Simulation summary

MS0 gives trigonal WSn3S6Te2 (#156) a density of states within about 0.4 eV of the Fermi energy of 0.192 states/eV per atom.
r²SCAN+SOC predicts that tetragonal Hf3ScTi4P4 (#107) has a density of states within about 0.4 eV of the Fermi energy of 0.512 states/eV per atom and a mixing enthalpy with respect to P4/nmm ScTiP and P4/nmm HfTiP of -3.522 meV per atom.
r2SCAN predicts that monoclinic Mg4NiRh (#10) has a density of states within about 0.4 eV of the Fermi energy of 0.369 states/eV per atom, a largest normal-mode wavenumber at the simulation cell's Brillouin-zone center of 333.0 cm⁻¹ and a mixing enthalpy with respect to I4/mmm Mg2Rh and I4/mmm Mg2Ni of -3.404 meV per atom.
N12 gives MgMn5SSe5 (Cm) (remark: not the ground state) a density of states within about 0.4 eV of the Fermi energy of 0.715 states/eV per atom, a spin polarization near EF of -18.55 % and a largest local spin magnetic moment μ_spin of 3.470 μB.